crystal & symmetry & theory & V/N [Å3/atom] \\
\hline
Pr(ClO$_3$)$_3$·2H$_2$O & P2$_1$2$_1$2$_1$ & r²SCAN+rVV10 & 12.0 \\